HfZr<sub>3</sub>O<sub>8</sub> [Immm] (on the lattice of HfTi3O8) was studied in GGA-PBE, where its average nearest-neighbour interatomic distance equals 2.003 Å and its mean distance between the zirconium site and the 6 closest atoms equals 2.013 Å. Within GGA-PBEsol, an isolated sheet of Sb<sub>2</sub>Se<sub>3</sub> is found to have an average nearest-neighbour interatomic distance of 2.819 Å, a vertical height h between the lowest and highest atoms of 6.844 Å, a lattice constant a of 3.997 Å and an avg. 1NN shell distance (Se site) of 2.876 Å. Within GGA-PBEsol, B2 AuZn [Pm-3m] (-3.6% biaxial strain in the (001) plane, other dimensions held) is found to have an average nearest-neighbour interatomic distance of 2.646 Å, a shortest Zn–X distance (X in the first shell) of 2.646 Å and a longest Zn bond length in the first coordination shell of 2.646 Å. Ta<sub>3</sub>CN<sub>2</sub> [Imm2] (+2.25% shear strain between [001] and [100]) was studied in GGA-PBEsol, where its average nearest-neighbour interatomic distance equals 2.082 Å, its shortest Ta–X distance (X in the first shell) equals 2.036 Å and its longest Ta bond length in the first coordination shell equals 2.201 Å. NbWS<sub>3</sub>Te [Pm] (+1% biaxial strain in the (001) plane, other dimensions held) was studied in PBE+D3(BJ), where its average nearest-neighbour interatomic distance equals 2.476 Å, its shortest Nb–X distance (X in the first shell) equals 2.423 Å and its longest Nb bond length in the first coordination shell equals 2.499 Å. CdHg<sub>4</sub>Te<sub>5</sub> [I-4m2] (+1.5% biaxial strain in the (100) plane, other dimensions held) was studied in GGA-PBE, where its average nearest-neighbour interatomic distance equals 2.904 Å, its shortest Cd–X distance (X in the first shell) equals 2.895 Å and its longest Cd bond length in the first coordination shell equals 2.905 Å. Within GGA-PBE, BaSrTi<sub>2</sub>O<sub>6</sub> [Amm2] (+3% uniaxial strain along [010], other dimensions held) is found to have an average nearest-neighbour interatomic distance of 2.086 Å, a shortest Ba–X distance (X in the first shell) of 2.804 Å and a longest Ba bond length in the first coordination shell of 2.977 Å. Within GGA-PBE, a sheet of MoTe2 (+2.4% biaxial strain in its plane) is found to have an average nearest-neighbour interatomic distance of 2.747 Å, a vertical height h between the lowest and highest atoms of 3.552 Å, a shortest Te–X distance (X in the first shell) of 2.747 Å and a longest Te bond length in the first coordination shell of 2.747 Å. Within rev-vdW-DF2, Sn2SSeTe2 [No. 156] (fixed Pt2SSeTe2 cell) is found to have an average nearest-neighbour interatomic distance of 2.721 Å and a mean distance between the tin site and the 6 closest atoms of 2.747 Å. Within GGA-PBE, corundum-type V<sub>2</sub>O<sub>3</sub> (+3% uniaxial strain along [0001], other dimensions held) is found to have an average nearest-neighbour interatomic distance of 1.997 Å, a shortest O–X distance (X in the first shell) of 1.997 Å and a longest O bond length in the first coordination shell of 2.056 Å. Within GGA-PBEsol, WTiO<sub>4</sub> [Pnc2] (-2.4% uniaxial strain along [100], other dimensions held) is found to have an average nearest-neighbour interatomic distance of 1.931 Å, a shortest O–X distance (X in the first shell) of 1.916 Å and a longest O bond length in the first coordination shell of 2.054 Å. Within GGA-PBE, Rb<sub>5</sub>CuSe<sub>3</sub> [P-62m] (+3% biaxial strain in the (11-20) plane, other dimensions held) is found to have an average nearest-neighbour interatomic distance of 3.030 Å, a shortest Rb–X distance (X in the first shell) of 3.412 Å and a longest Rb bond length in the first coordination shell of 3.611 Å.